With DFT-PBEsol, we obtain for CuHg$_{2}$BSe$_{3}$S (#1) a ΔE$_{mix}$ vs. I$\bar{4}$ CuHg$_{2}$BS$_{4}$ and I$\bar{4}$ CuHg$_{2}$BSe$_{4}$ of 0.052 meV/atom.